Sn substitution for Ti at the (011) TB of C54 TiSi₂ (boundary solute density of one atom per 1.13 nm², a, b and c assigned from shortest to longest axis) was studied in GGA-PBEsol (remark: not checked against measurements), where its min E_seg vs. substitutional solute in bulk TiSi₂ (E_seg < 0: segregation favored) equals -0.86 eV.
Within r²SCAN, Na substituting for Zn at the Se core of a 30° Shockley partial in zinc selenide ZnSe [F4̄3m] (Burgers vector 1/6⟨112⟩ on the (111) glide plane, line ∥ ⟨110⟩, lowest core energy found, defect spacing 16.0 Å along the line) is found to have a shortest bond length of Na at the dislocation core in the +1 charge state of 2.69 Å, a Loewdin partial charge of the sodium atom at the dislocation core, for overall defect charge +1 of 0.63 e, a distance from the dislocation core center to the most stable site, q = +1 of 0.4 Å and an excess Voronoi volume, in the undecorated dislocation core, of the lowest-energy site for defect charge +1 of -2.2 %.
An O atom (bonded to 2 Ga and 2 Zn; 3.35 Å from the defect) at interstitial H (charge +1; as a hydroxyl; nearest metals Ga at 2.4 Å, Zn at 2.4 Å, Ga at 2.7 Å, Ga at 2.7 Å and Zn at 2.9 Å) in amorphous GaZnO_x (Ga/Zn = 1/1) was studied in HSE06 on r2SCAN geometries (remark: such values missed their lab check; a learned potential made the glass; includes a lasting rearrangement of the glass), where its oxygen-17 quadrupolar coupling C_Q equals 4.25 MHz.
Within RPBE, vacancy-mediated diffusion of substitutional Zr paired with a vacancy on the Ru sublattice along the Σ3 (111)[11̄0] symmetric tilt boundary of CsCl-type RuAl (remark: not checked against measurements; the defect's lowest form includes an antisite, and might come apart) is found to have a migration barrier Em, [11̄0] direction of 2.84 eV, a migration barrier Em, [112̄] direction of 2.84 eV, a migration barrier along the easiest direction, referenced to bulk of 0.51 eV and a migration barrier in the easiest direction minus the bulk's, plus the segregation energy of -0.78 eV.
Within DD-PBE0 on HSE06 geometries, a substitutional potassium impurity at the gallium site (K_Ga) in beta-Ga₂O₃ [C2/m] (charge -1, spin 1/2, on the Ga site with 6 O at a mean 2.00 Å, about C1 symmetry, nucleus: Ga with 4 O at 1.83 to 1.85 Å, 2.91 Å from the atom with the most spin) (remark: this charge is never the stable one; the isotropic part lacks core polarization) is found to have an isotropic hf interaction constant a of ⁶⁹Ga of -12.9 MHz and a ⁶⁹Ga anisotropic hyperfine parameter b (A∥ = a + 2b) of 0.43 MHz.
An ordered monolayer of the phosphonic acid C2H7O3P (R-PO(OH)2 → RPO3H* + ½ H2, R = ethyl) on bare Rh(111) (4.6 molecules per nm², 2 per cell) was studied in optB88-vdW on rev-vdW-DF2 geometries (remark: not checked against measurements), where its per-molecule reaction energy ΔEr (from the uncoated surface and gaseous reactant, ΔEr < 0 favorable) equals -1.72 eV.
Within r2SCAN on r2SCAN+rVV10 geometries, an O atom (bonded to Ru, and to As and Ga of the surface) of intact adsorbed RuO4 on bare (110) face of GaAs (θ = 0.74 nm⁻²) (remark: partly dissociated, with a bond stretched by over 18%; a bond of the surface opens) is found to have a ground-state Bader charge of O of -1.06 e.
A substitutional osmium impurity at the hafnium site (Os_Hf) in monoclinic HfO₂ [P2₁/c] (charge +1, spin 3/2, about C1 symmetry, nucleus: Hf with 7 O at 2.03 to 2.33 Å, 3.37 Å from the atom with the most spin) was studied in r2SCAN on HSE06 geometries (remark: hardly checked against measurements for such a metal; the isotropic part lacks core polarization), where its ¹⁷⁷Hf isotropic hyperfine parameter a_iso equals 7.83 MHz and its ¹⁷⁷Hf anisotropic hyperfine parameter b (A∥ = a + 2b) equals 0.51 MHz.
Within HSE06 (relaxed in HSE06), one N atom replacing one O atom in amorphous Ga-Zn oxide (Ga:Zn atomic ratio 5:1) (O site, first coordination shell in the undefected structure: 3 Ga at 1.84, 1.86, 2.01 Å) (remark: a learned potential made the glass; not checked against measurements, and a related check on crystals missed; one site in one model; may include the glass's own relaxation) is found to have a (0/−) defect level below the bottom of the conduction band of 1.22 eV and a (0/−) defect level above the top of the valence band of 2.38 eV.
Within transition-state theory with Eckart tunneling on r2SCAN-D4//ωB97X-D3(BJ), the abstraction reaction SiCl₄ + SiH₃ → SiCl₃ + SiH₃Cl in the gas phase is found to have a log10 rate constant (cm3 molecule-1 s-1, 200 °C, high-P limit) of -18.0.
A tellurium vacancy (V_Te) in cadmium telluride CdTe (lowest-energy structure taken separately for each charge) was studied in DD-r2SCAN (remark: not checked against measurements), where its isotropic elastic dipole in charge state +2 with the Fermi level at the VBM (positive for lattice expansion) equals 9.6 eV.
Within HSE06 on r2SCAN geometries, an O atom (bonded to 1 In and 2 Ga; 3.07 Å from the defect) at an O vacancy (charge +2; the missing O was bonded to 1 In and 2 Ga; nearest metals Ga at 2.2 Å, In at 2.3 Å, Ga at 2.7 Å, Ga at 2.9 Å and Ga at 3.3 Å) in amorphous InGaO_x (In/Ga = 1/5) (remark: such values missed their lab check; a learned potential made the glass) is found to have an oxygen-17 quadrupolar coupling C_Q of 5.96 MHz.
the reaction WH2(cyclo[CCHCHCHCH])(Cp)* → WH2(Cp)* + cyclo[CCHCHCHCH]* on W(110) was studied in harmonic transition-state theory on r2SCAN+rVV10//rev-vdW-DF2 (remark: the same calculation in rev-vdW-DF2 missed its lab check on barriers; an adsorbate's ring lies on the surface, and has nearly left its metal), where its log10 of the forward rate constant in s⁻¹ at 200 °C equals 1.4, its log10 of the forward rate constant in s⁻¹ at 300 °C equals 3.5 and its log10 of the forward rate constant in s⁻¹ at 400 °C equals 5.0.
A C atom (in C2H5; bonded to 2 H and C, and to In of the surface) of the adsorbed product of the step ZnEt2 → ZnEt* + Et* on bare InAs(110) (coverage 0.64 per nm²) was studied in HSE06 ΔSCF on r2SCAN+rVV10 geometries (remark: its lab check passed, but had no case like this; the product may have lower forms), where its C 1s core ionization energy (relative to the vacuum level of the surface with no adsorbate, calibrated using one experimental peak) equals 287.96 eV.
Within HSE06 on r2SCAN geometries, an O atom (bonded to 1 In, 1 Ga and 2 Zn at 1.87 to 2.52 Å) in amorphous In-Ga-Zn oxide (In:Ga:Zn = 1:1:4) (defect-free, quenched sample 6) (remark: such values missed their lab check; a learned potential made the glass) is found to have an oxygen-17 quadrupolar coupling C_Q of 1.49 MHz.
Si (Fd-3m) with Be on 3.12% of the Si sites (1.5×10²¹ cm⁻³) (periodic array of neutral dopants, at the undoped r2SCAN lattice, no spin-orbit coupling) was studied in HSE06 on r2SCAN geometries (remark: not checked against measurements), where its Fermi level position below the VBM in a rigid-band model of the undoped host with the same number of holes equals 0.602 eV and its density of states at the Fermi energy for a rigid-band model of the pristine host with equal hole density equals 8.6e+21 per eV per cm³.
the aqueous cleavage of the Si-N bond of Si(OPO(OH)2)(OH)2-NHSiH3 (a cluster model of nitride in phosphoric acid) by H2PO4⁻ (microsolvated by 3 extra waters, 1 mol/L etchant, associative route) was studied in ωB97M-V/C-PCM//B3LYP-D4 (remark: this method missed its lab check; the change with temperature is unreliable; ωB97M-V's Si-N barriers are far below those from measured etch rates), where its log10 of the Eyring rate constant per bond (s⁻¹) at 80 °C and 1 M etchant equals 6.9 and its log10 of the Eyring rate constant per bond (s⁻¹) at 160 °C and 1 M etchant equals 7.9.
The chlorine interstitial (Clᵢ) in Au [Fm3̄m] (energetically preferred site, Cl with 4 neighboring Au) was studied in r²SCAN (remark: rough, from a coarse k-mesh), where its Ω_rel equals 32.8 Å³.
Within r2SCAN ΔSCF on r2SCAN+rVV10 geometries, a surface N atom (bonded to 3 Ga, and to S of the adsorbate; 0.1 Å above the adsorbate-free surface's top heavy atom) beside reacted SF6 (split into F3S (on N), F (on N) and 2 × F (on Ga)) on bare (101̄0) face of GaN (θ = 1.01 nm⁻²) (remark: its lab check passed, but had no case like this; other products may be lower) is found to have a N 1s core ionization energy (relative to the vacuum level of the surface with no adsorbate, calibrated using one experimental peak) of 402.43 eV, a N 1s binding energy shift relative to the substrate peak of 0.64 eV, an initial-state contribution to the N 1s core-level shift relative to the substrate peak of 0.42 eV and a final-state contribution to the N 1s core-level shift relative to the substrate peak of 0.22 eV.
Within r²SCAN, the bound O–vacancy pair, with the vacancy on the V site, in vanadium aluminum carbide V₂AlC [P6₃/mmc] (remark: not checked against measurements) is found to have a base-10 logarithm of the number of vacancies per host atom needed to bind half of the oxygen atoms at 100 °C of -6.0, a base-10 logarithm of the number of vacancies per host atom needed to bind half of the oxygen atoms at 400 °C of -3.6 and a base-10 logarithm of the number of vacancies per host atom needed to bind half of the oxygen atoms at 800 °C of -2.5.
Within HSE06, Ni on Ti's site in rutile TiO2 [P42/mnm] (charge +2, spin 1, about Cs symmetry, nucleus: O with 1 Ni at 1.86 Å and 2 Ti at 2.20 to 2.22 Å, with the most spin, mean of 2 alike) (remark: a lower, rearranged state exists; the ground state is unsure) is found to have a ¹⁷O principal hyperfine coupling constant (smallest in magnitude) of 33.2 MHz, a ¹⁷O principal hyperfine coupling constant (middle by magnitude) of 42.2 MHz, a largest-magnitude principal value of the ¹⁷O hyperfine tensor of -159 MHz and a core-polarization contribution to the ¹⁷O isotropic hyperfine coupling constant of 60.2 MHz.
gaseous CoEt(CO)4 (name: tetracarbonyl(ethyl)cobalt) was studied in B2GP-PLYP-D3(BJ)//ωB97X-D3(BJ) (remark: not checked against measurements; the double hybrid and the other functionals disagree; spin-contaminated), where its vertical IP equals 9.65 eV, its IE_ad equals 9.14 eV and its EA (adiabatic, to the rearranged anion) equals -0.50 eV.
a missing Si atom near the SiO₂/4H-SiC(11̄00) interface (4H-SiC side of interface 2, depth 5.6 Å, site with 4 C neighbors) was studied in HSE06 (remark: one site in one model; one charge is only metastable; this method missed its lab check), where its ε(-3/-4) − E_VBM, 4H-SiC equals 3.35 eV, its ε(-3/-4) relative to the conduction band minimum of 4H-SiC, measured downward equals -0.22 eV, its (-3/-4) charge transition level above the VBM of amorphous SiO₂ equals 5.84 eV and its Ec − E(-3/-4), amorphous SiO₂ equals 1.63 eV.
A substitutional fluorine impurity at the oxygen site adjacent to a substitutional boron impurity at the silicon site (F_O–B_Si) in sinoite (Si₂N₂O) (charge -1, spin 1/2, about C1 symmetry, nucleus: N with 3 Si at 1.70 to 1.80 Å, 1.8 Å from the atom with the most spin) was studied in r2SCAN on HSE06 geometries (remark: this charge is never the stable one; in a test radical the isotropic part was over 25% off the all-electron value), where its isotropic part of the nitrogen-14 hyperfine tensor equals 6.76 MHz and its axial part b of the ¹⁴N hyperfine interaction (A∥ = a_iso + 2b) equals 0.72 MHz.
Within r2SCAN+rVV10, an uncharged 180° domain wall in an SnS-type monolayer of Pb2SSe (Pb and S above, Pb and Se below) (started on a row with a lower metal, two walls per 10 cells) (remark: not checked against measurements; the walls overlap; the wall may be at a saddle, and functionals differ widely) is found to have a domain wall formation energy (< 0 when stripe domains are lower in energy) of 2.89 meV/Å and a peak polar displacement between the walls normalised to that of the uniformly polarised layer of 0.87.
Within r2SCAN+rVV10, one N2 molecule in HfAl₂O₅ (amorphous) (static, min.-energy site, 1 cell, d(center–nearest atom) = 0.98 Å in pristine glass, min. contact d(N···Hf) = 2.36 Å) (remark: a learned potential made the glass; bonds of the glass change; for the intact gas, which may also react with the glass) is found to have a harmonic wavenumber ν̃ of the highest-frequency guest mode in a rigid glass matrix of 2470 1/cm, a 2nd highest harmonic normal-mode frequency of the gas species with the glass network fixed of 360 1/cm, a 3rd largest harmonic wavenumber of the guest species with the host immobilized of 310 1/cm, a rigid-host harmonic frequency ω of guest mode 4 (in descending order of frequency) of 240 1/cm, a rigid-host harmonic frequency ω of guest mode 5 (in descending order of frequency) of 210 1/cm and a rigid-host harmonic frequency ω of guest mode 6 (in descending order of frequency) of 160 1/cm.
Within r2SCAN ΔSCF on r2SCAN+rVV10 geometries, an O atom (in C5H7CuO2; bonded to C and Cu; one of 2 alike) of the adsorbed product of the step Si-H* + Cu(acac)2 → Si-Cu(acac)* + Hacac on H-terminated Si(100)-(2×1) (one H per dimer atom) (θ = 0.85 nm⁻²) (remark: not checked against measurements; the product may have lower forms) is found to have an O 1s binding energy shift relative to O bonded to 2 H in gas-phase H₂O of -4.13 eV, an O 1s CLS in the initial-state approximation, relative to O bonded to 2 H in an isolated H₂O molecule of 0.15 eV and an O 1s BE shift due to final-state effects, referenced to O with 2 bonded H neighbors in H₂O vapor of -4.28 eV.
The reaction MoO2Cl* → MoO2* + Cl* (further dissociation; following MoO2Cl2 → MoO2Cl* + Cl*; the grafted Mo is bonded to one N and one Ta of the surface) on bare cubic TaN(100), distorted (surface cell area 1.54 nm²) was studied in r2SCAN+rVV10 (remark: its electronic state is in doubt; other bonds change too; the ideal slab's distortion is peculiar to this cell; the saddle covers only a later part of the step; the saddle may be that of another motion; the starting surface has a lower form), where its transition-state interatomic distance of the Mo–Cl bond broken in the reaction equals 3.50 Å and its lower bound on the imaginary vibrational wavenumber of the transition state equals 46 1/cm.
Within r²SCAN, an O atom (bonded to 1 In and 2 Ga; 3.05 Å from the defect) at interstitial H (charge -1; as a hydroxyl; nearest metals Ga at 2.4 Å, Ga at 2.7 Å, Ga at 2.7 Å, In at 2.7 Å and In at 2.8 Å) in amorphous indium gallium zinc oxide with an atomic ratio of In:Ga:Zn = 1:3:2 (remark: not checked against measurements; a learned potential made the glass; metals trap two of the electrons, and in HSE06 such forms are almost never as stable as charge +1; without the cell's charged background, about 0.2 eV higher per unit of positive charge; with the core hole its sign may differ) is found to have an O 1s binding energy shift in the initial-state approximation, relative to the O mean in the pristine film of 0.06 eV and an O 1s binding energy shift in the initial-state approximation, relative to the same atom without the defect of 0.07 eV.
The etch step HCl(g) → Cl (on 1 Y) + H (on 1 O) (HCl splitting its H-Cl bond, starting over Y and O) on hydroxylated bixbyite Y2O3(111), with 3.1 bridging OH per nm² (1.94 nm² cell) was studied in HSE06-D3(BJ)//r2SCAN+rVV10 (remark: not checked against measurements), where its reaction energy from the separated reactants to the product equals -2.37 eV.
Within ωB97X-D3(BJ), the gas-phase protolysis NiCp2 + HBr → NiCpBr + CpH is found to have a ΔS_act at 298 K and 1 bar (triplet PES, separated reactants as reference) of -131.4 J/(mol K) and a ΔZPE‡ relative to separated reactants (triplet path) of 1.4 kJ/mol.
Within r2SCAN+rVV10, initially clean Ge(100)-p(2×2) with buckled dimers after adsorption of 7.8 I atoms per nm² (surface unit cell of 1.28 nm²) (remark: a rebuilt layer, which a real surface needn't reach; this method missed its lab check on level shifts) is found to have a vacuum level shift relative to the unmodified surface, referenced to the electrostatic potential deep in the slab of 0.89 eV.